At the DFT-r2SCAN level, the (101) surface of YSc2Ir3 (P4/mmm) (12.3 Å film) shows a work function of 3.48 eV.

According to DFT-PBEsol, a (010) slab of SrCaGa2 (slab thickness of about 8 Å, indexed in the ordered cell, Ca atoms nearest the surface replaced with Mg) has a work function of 3.10 eV.

According to vdW-DF-cx, the (1 0 0) surface of PdAu4Ag3 (I4/mmm, tetragonal) (t_film = 4.0 Å) (remark: doubtful) has a work function of 4.93 eV.

According to DFT (LDA), a two-dimensional crystal of ZrTi2SnSe8 (P2/m, monoclinic) (number of layers: 2) (remark: doubtful) has a work function of 5.91 eV.

According to DFT-HSE06, the (11-20) surface of LaNiSi2 (R-3m) (3.9 Å film) has a work function of 3.66 eV.

According to DFT-HSE06, the (100) surface of WPt4Cu3 (I4/mmm) (5.8 Å film) has a work function of 5.13 eV.

According to vdW-DF3-opt1, the (110) surface of Sc5Ir4In (P4/mmm) (8.8 Å film) has a work function of 4.15 eV.

At the DFT-HSE06 level, the (010) surface of Ca3Sc2HfAs6 (C2/m) (5.9 Å film) (remark: doubtful: this k-mesh is coarse for a metal) shows a work function of 4.06 eV.